Calculated properties

- Mo2W3Ta [P4/mmm]: r²SCAN incompressibility 283 GPa
- Zn2BeSe2Te (11-20) surface [P3m1], slab thickness = 4.0 Å: GGA-PBEsol surface energy σ 0.4 J/m^2
- GaYI [P-3m1]: HSE06+D3(BJ) calculated bandgap 0.0 eV
- AlGa3Pt4Ca2 [P-4m2], neutral Ca self-interstitial, 30-atom simulation cell: r²SCAN maximum displacement of a host atom from its unrelaxed position 1.071 Å
- Ta3B2 [P4/mbm], substitutional Ti impurity at the Ta site (12-fold site), 1 of 18 replaced: SevenNet-l3i5 (machine-learned potential) substitutional energy -0.2 eV
- SnLaSbO6 [P312]: MACE-MPA-0 (machine-learned potential) Hill shear modulus 52.78 GPa, VRH Young's modulus 138.6 GPa, elastic stiffness coefficient c11 234.2 GPa, elastic stiffness coefficient c12 109.1 GPa, elastic stiffness coefficient c13 79.10 GPa, elastic stiffness coefficient c33 149.2 GPa
- Ti8Al2CN5 [P-3m1]: r²SCAN ΔHf -1.5 eV per atom
- BiSn4Ga2As [I-4]: SevenNet-l3i5 (machine-learned potential) Hill shear modulus 6.50 GPa, VRH Young's modulus 18.22 GPa, maximum zone-centre vibrational frequency of the computational cell 211.1 cm-1, mixing energy relative to GaSn2Bi and GaSn2As in the I-42d structure 6.026 meV atom⁻¹, Poisson's ratio (Voigt–Reuss–Hill average) 0.402, isotropic aggregate VP 2.624 km s⁻¹
- hexagonal diamond silicon [P6_3/mmc], substitutional Nb atom, 1 of 36 replaced: r²SCAN unit-cell edge length a 3.845 Å, c lattice constant 6.375 Å, mean dopant–neighbour distance over the 4 closest atoms 2.510 Å, volume change per atom 1.447 %
- Hf4Si3Ge [Pm-3m]: PET-OMAD-S (machine-learned potential) ΔHf -0.6 eV per atom
- HfPd2Au [P4/mmm], neutral Pd-on-Hf antisite, 32-atom cell, from the pure elements: r²SCAN defect formation enthalpy ΔHf 1.6 eV
- Cu9ZnGa2 [P4/mmm], neutral Zn vacancy, 48-atom cell, from the pure elements: HSE (remark: doubtful: it includes the strain energy of another functional's geometry) defect formation enthalpy ΔHf 1.2 eV
- TlInF3 [I4/mmm], (100) surface, 4.3 Å film: vdW-DF2 E_vac − E_CBM 3.3 eV
- AlB2-type zirconium diboride, substitutional Ag impurity at the Zr site, 1 of 8 replaced: HSE DOS within ~0.4 eV of EF 0.131 states/eV per atom
- Al4Ni2MoNb [P-4m2]: OFR2 DOS within ~0.4 eV of EF 0.851 states/eV per atom
- Y4Sb3S [Cmmm], neutral Y self-interstitial, 32-atom supercell, referenced to the pure elements: r²SCAN defect formation enthalpy ΔHf 3.5 eV